Q: What does GGA-PBEsol give for MgLaYAl in P4₂/mmc?
A: The mean density of states in a window of roughly ±0.4 eV centred on EF is 0.796 states/eV per atom and the total-energy difference E − E(ordered F-43m) is 18.82 meV per atom.

Q: What does BEEF-vdW give for TaV2Ni6Mg3 in Cmmm?
A: The mean density of states in a window of roughly ±0.4 eV centred on EF is 0.851 states/eV per atom.

Task: estimate the GGA-PBEsol result for LaY₂O₄ in Cmcm.
Answer: mean density of states in a window of roughly ±0.4 eV centred on EF 0.240 states/eV per atom, G_VRH 73.69 GPa, Young's modulus E in the Hill approximation 190.3 GPa, νH 0.291, speed of sound (longitudinal, polycrystalline) 6.327 km s⁻¹ and aggregate shear-wave velocity VS 3.435 km s⁻¹

Q: What does AM05 give for Nb3Mn5Co3Zn in P3m1?
A: The mean density of states in a window of roughly ±0.4 eV centred on EF is 1.182 states/eV per atom, the spin polarisation in the vicinity of the Fermi level is -2.29 % and the max. atomic spin moment ms is 0.518 μ_B.